Simulation summary

Si atom occupying the N lattice site of a freestanding h-BN single layer | r2SCAN+rVV10+SOC (remark: such values missed their lab check) | (+/0) thermodynamic transition level above the valence band edge: -0.23 eV | (+1/0) transition level referenced to vacuum: -6.27 eV | (0/-) thermodynamic transition level above the valence band edge: 2.70 eV | (0/-1) transition level referenced to vacuum: -3.35 eV
GaAs, As_{i}, most favourable atomic arrangement for each defect charge | DD-r2SCAN | (+/0) thermodynamic transition level above the valence band edge: 0.88 eV | pressure coefficient of the (+1/0) transition level relative to the valence band maximum: -23 meV/GPa | pressure derivative of the (+1/0) level depth below the conduction-band minimum: 137 meV/GPa
4H-SiC in P63mc, B on C's site next to B on Si's site, in its lowest form at each charge | DFT-HSE06 (remark: the pair may not be bound; not checked against measurements) | (-/2-) thermodynamic transition level above the valence band edge: 1.79 eV | pressure coefficient of the (-1/-2) transition level relative to the valence band maximum: 3 meV/GPa | pressure derivative of the (-1/-2) level depth below the conduction-band minimum: 0 meV/GPa
γ-InSe in R3m, Ta_{i} | DD-RSH-CAM (remark: a lower state may be missing; spin-orbit coupling matters here, and is left out; less sure for a partly filled d or f shell; this method missed its lab check) | (2+/0) thermodynamic transition level above the valence band edge: 1.19 eV | (2+/0) thermodynamic transition level below the conduction band edge: 0.26 eV | (0/-) thermodynamic transition level above the valence band edge: 1.31 eV | (0/-) thermodynamic transition level below the conduction band edge: 0.14 eV
Cr_Mo in free-standing monolayer MoSi2N4 | r2SCAN+rVV10+SOC (remark: such values missed their lab check) | (0/-) thermodynamic transition level above the valence band edge: 1.92 eV | (0/-) thermodynamic transition level below the conduction band edge: -0.02 eV | (0/-1) transition level referenced to vacuum: -3.55 eV
monoclinic HfO2, Tc on Hf's site, net spin 2 μB at charge +1 and 3 μB at charge 0 | DFT-r2SCAN (remark: this method missed its lab check) | (+/0) thermodynamic transition level above the valence band edge: 1.43 eV | (+/0) thermodynamic transition level below the conduction band edge: 3.15 eV
hexagonal La2O3 in P-3m1, N_{O}-N_{O} associate, most favourable atomic arrangement for each defect charge | DD-r2SCAN (remark: not checked against measurements) | (3+/2+) thermodynamic transition level above the valence band edge: 2.79 eV | pressure coefficient of the (+3/+2) transition level relative to the valence band maximum: 10 meV/GPa | pressure derivative of the (+3/+2) level depth below the conduction-band minimum: -7 meV/GPa
O adatom defect on a suspended 1T-SnSe2 monolayer | dielectric-dependent range-separated hybrid r2SCAN (remark: the defect holds the carrier little better than the perfect sheet does; the same atoms are lower as another defect; one charge is never the lowest in HSE06 (negative U); such values missed their lab check) | (+/0) thermodynamic transition level above the valence band edge: 0.36 eV | (+/0) thermodynamic transition level below the conduction band edge: 2.00 eV | (+1/0) transition level referenced to vacuum: -6.68 eV
an adatom of Sn on free-standing monolayer 2H-WSe2 | DFT-HSE06 (remark: such values missed their lab check) | (2+/+) thermodynamic transition level above the valence band edge: -0.29 eV | (2+/+) thermodynamic transition level below the conduction band edge: 2.37 eV | (+2/+1) transition level referenced to vacuum: -5.77 eV | (+/0) thermodynamic transition level above the valence band edge: 0.71 eV | (+/0) thermodynamic transition level below the conduction band edge: 1.36 eV | (+1/0) transition level referenced to vacuum: -4.76 eV
zinc-blende CdS in F-43m, interstitial Ta | r2SCAN with HSE06 band edges (remark: a lower state may be missing; spin-orbit coupling matters here, and is left out; less sure for a partly filled d or f shell; an unsure finite-size correction; a charge may not be stable) | (4+/3+) thermodynamic transition level above the valence band edge: 1.03 eV | (4+/3+) thermodynamic transition level below the conduction band edge: 1.08 eV | (3+/2+) thermodynamic transition level above the valence band edge: 1.19 eV | (3+/2+) thermodynamic transition level below the conduction band edge: 0.92 eV
Y3Al5O12 garnet, Hf_{Y} | DFT-HSE06 (remark: spin-orbit coupling matters here, and is left out; less sure for a partly filled d or f shell; the host's gap may be too narrow; this method missed its lab check) | (+/0) thermodynamic transition level above the valence band edge: 5.48 eV | (+/0) thermodynamic transition level below the conduction band edge: 0.82 eV
C_O in free-standing monolayer SnO | dielectric-dependent range-separated hybrid r2SCAN (remark: such values missed their lab check) | (2+/+) thermodynamic transition level above the valence band edge: 1.42 eV | (2+/+) thermodynamic transition level below the conduction band edge: 4.20 eV | (+2/+1) transition level referenced to vacuum: -5.63 eV | (+/0) thermodynamic transition level above the valence band edge: 1.95 eV | (+/0) thermodynamic transition level below the conduction band edge: 3.67 eV | (+1/0) transition level referenced to vacuum: -5.10 eV